Within HSE06-D3(BJ)//r²SCAN+rVV10, the ligand transfer F* + TiCl4 → Cl* + TiFCl3, which hands Cl to a top Hf atom (originally bonded to 6 F; already with 2 Cl in place of as many F) on HfF4(100) (1.52 nm² cell) (remark: r2SCAN+rVV10 missed its lab check on barriers; a higher saddle may lie on the way; other bonds change too; the barrier may be largely the molecule's release from another site; the saddle may be that of another motion) is found to have an activation energy from the adsorbed state of 0.63 eV, a saddle-point energy relative to the separated reactants of -0.22 eV, a reverse barrier from the adsorbed products of 0.26 eV and an overall barrier including desorption (largest rise from any state to a later one) of 1.48 eV.
Within binary-encounter-Bethe (BEB) theory on Hartree-Fock orbitals with an ωB97M-V threshold, gaseous BBr2(SH) (name: dibromo(sulfanyl)borane) (remark: this method missed its lab check) is found to have a peak value of the total electron ionisation cross-section Q_ion of 13.0 Å².
Within DLPNO-CCSD(T)/CBS//B3LYP-D4 plus ωB97M-V/SMD solvation, the aqueous cleavage of the Si-H bond of SiH(SiH3)(OH)-H (a cluster model of silicon) by HF (3 further explicit waters, etchant at 1 mol/L, associative path) (remark: this method missed its lab check; in ωB97M-V/SMD it lies below a neighboring minimum, so is no barrier from that side) is found to have a free energy of activation from the separated reactants to the first transition state at 25 °C (Si–F bond formation with 2 hydrogen transfers) of 71.9 kJ mol⁻¹.
Within rev-vdW-DF2, the band of the symmetric C-H stretch of CH3 bonded to Si (3 modes per cell) at the reacting site before the step O-SiMe3* + WF6 → O-WF5* + SiMe3F (earlier: SiMe3(NMe2) binds at O-H and loses NMe2 as HNMe2) on α-cristobalite SiO2(101) with 4.9 single silanols per nm² (1.6 nm² cell) (remark: such values missed their lab check in r2SCAN+rVV10) is found to have an intensity-weighted mean harmonic frequency of 2931 1/cm.
the reactant complex of the gas-phase protolysis MoO2Br2 + CH3C(O)OH → MoO2(CH3C(O)O)Br + HBr (singlet) was studied in ωB97X-D3(BJ), where its r(H–Br) for the bond made in the reaction equals 2.34 Å and its Mayer bond order of the H–Br bond formed in the reaction equals 0.10.
A Hf substitutional on Al adjacent to a Mg substitutional on Al in aluminium nitride (charge -1, spin 1/2, about Cs symmetry, nucleus: N with 4 Al at 1.87 to 1.90 Å, 3.55 Å from the atom with the most spin) was studied in r²SCAN on HSE06 geometries (remark: in a test radical the isotropic part was over 25% off the all-electron value), where its isotropic part of the nitrogen-14 hyperfine tensor equals 28.5 MHz and its ¹⁴N anisotropic hyperfine constant b (A∥ = a + 2b) equals 1.67 MHz.
the reaction SiH3SiH2* → SiH3* + SiH2* on Si-terminated IrSi(011) (axes b < a < c) precovered with 10.2 F per nm² (surface cell area 1.57 nm²) was studied in harmonic transition-state theory on rev-vdW-DF2 (remark: this method missed its lab check on clean surfaces' barriers; the surface itself rearranges; the layer rearranges into a lower form than its reference; an adsorbed state may be short-lived; the layer has a lower arrangement that the search missed; counts from the reactant's rearranged layer; the top may be too high, as its layer is in a higher form than the reactant's; the search may have missed a lower arrangement of the layer; may include a further rebuilding of the surface; the barrier may be far too high, as the top wasn't joined to the reactant; no saddle, as the path falls straight to the products), where its log10 of the rate constant of the forward reaction in s⁻¹ at 200 °C equals -5.2, its log10 of the rate constant of the forward reaction in s⁻¹ at 300 °C equals -2.3 and its log10 of the rate constant of the forward reaction in s⁻¹ at 400 °C equals -0.3.
the first transition state (TS1) of Si–N bond cleavage by H2O, assisted by H₃PO₄, in the Si(OH)₃-NHSi(CH₃)₃ cluster model of SiCN in water (3 further explicit waters, etchant at 1 mol/L, associative path; at this point: Si-O forms) was studied in ωB97M-V/SMD//B3LYP-D4, where its WBI of the Si–N bond to the leaving group equals 0.52, its IAO net charge q(Si) of the central atom equals 1.86 e, its charge of the departing N atom in the intrinsic atomic orbital basis equals -0.92 e and its Wiberg bond index of the forming Si–O bond equals 0.23.
A C atom (bonded to 3 H and In) of intact adsorbed InMe3 on clean c-TaN(100) with a distorted structure (surface concentration Γ = 0.65 nm⁻²) was studied in r²SCAN ΔSCF on r²SCAN+rVV10 geometries (remark: not checked against measurements; the thin slab distorts; the surface is metastable, as it has a lower form; the slab is probably too thin, so it may be 0.4 eV off; at best metastable, as a reacted form is lower), where its EB(C 1s) + Φ(adsorbate-free surface) − EB(C 1s, C bonded to 3 H and In in gas-phase InMe3) equals -1.61 eV, its initial-state part of the C 1s shift (relative to C bonded to 3 H and In in gaseous InMe3, after adding the adsorbate-free surface's work function) equals 0.53 eV and its final-state (screening) part of the C 1s shift (relative to C bonded to 3 H and In in gaseous InMe3, after adding the adsorbate-free surface's work function) equals -2.14 eV.
Y on Hf's site next to a vacancy of O in HfO2 (Pca21) (in its lowest form at each charge) was studied in r2SCAN meta-GGA (remark: not checked against measurements), where its relaxation volume of the defect with charge 0 equals 4.3 Å^3.
Al(C₂H₅)₃I* dissociating to Al(C₂H₅)₃* + I* on Al/Cu-terminated θ-CuAl₂(101) was studied in RPBE//rev-vdW-DF2 (remark: this method puts whole depositions too far uphill), where its ΔE_rxn (species adsorbed separately) equals -0.20 eV.
Al on Si's site next to Si on Hf's site in HfSiO4 (I41/amd) (in its lowest form at each charge) was studied in HSE06 hybrid DFT (remark: the pair may not be bound; not checked against measurements), where its lowest principal elastic dipole moment at charge -3 and EF = Ev (positive sign: defect expands the lattice) equals 20.3 eV, its middle eigenvalue of the elastic dipole tensor, charge state -3, EF at the valence band maximum (positive for lattice expansion) equals 23.9 eV and its largest principal value of the elastic dipole tensor in charge state -3 with the Fermi level at the VBM (positive for lattice expansion) equals 34.5 eV.